Simulation summary

With DFT (r2SCAN), we obtain for intermetallic WMoIrAl (space group No. 47) (remark: doubtful) a mean magnitude of the group velocity on the Fermi surface of 3.827 10⁵ m/s.
Calculations on the tungsten titanium nitride W4TiN5 (space group No. 187) with DFT (r2SCAN) yield a DOS within ~0.2 eV of EF of 0.381 states/eV per atom.
With DFT (r2SCAN), we obtain for GaAl4N2P3 (space group I-4m2) (-1.2% biaxial strain in the (001) plane) a mean atomic volume of 15.6 Å³/atom.
With DFT (PBEsol), we obtain for Hg2CuBS4 (space group No. 82) (remark: doubtful: the gap is so narrow that the bands may be inverted) an effective mass of electrons of 0.07 mₑ.
Calculations on Ba2ScO3F (space group P4/nmm) with DFT (r2SCAN) yield a calculated band gap of 3.96 eV.
Calculations on Zn3CdSeTe3 (space group No. 38) (-0.5% biaxial strain in the (010) plane) with DFT (PBEsol) (remark: without LO-TO splitting) yield a maximum zone-center phonon frequency (no LO-TO splitting) of 197 cm⁻¹.
With GW (G₀W₀@r2SCAN), we obtain for the tungsten molybdenum telluride WMo3Te8 (space group No. 44) (+3% biaxial strain in the (010) plane, other dimensions held) a calculated direct band gap of 1.078 eV.
With MACE-MPA-0 (machine-learned potential), we obtain for intermetallic Nb2Mn (space group No. 140) a second-order elastic constant C44 of 36.81 GPa, a VRH Poisson's ratio of 0.394, a longitudinal sound velocity vl (polycrystalline) of 5.264 km/s, a shear sound speed (polycrystalline) of 2.201 km/s and an elastic-constant Debye temperature TD of 292.2 K.
With HISS, we obtain for the lithium lanthanum niobium oxide LiLa2NbO6 (space group No. 14) (+0.5% biaxial strain in the (001) plane) a calculated direct band gap of 5.929 eV.
Calculations on Ga2SSe2 (space group No. 44) with PET-OMat-S (machine-learned potential) (remark: without LO-TO splitting) yield a maximum zone-center phonon frequency (no LO-TO splitting) of 366 cm⁻¹.
With DFT-LDA, we obtain for the beryllium gallium aluminum selenide BeGaAlSe4 (space group No. 82) a mean atomic volume of 21.4 Å³/atom.
With r2SCAN+SOC, we obtain for intermetallic BaCuZn3 (space group No. 107) a DOS within ~0.2 eV of EF of 0.565 states/eV per atom.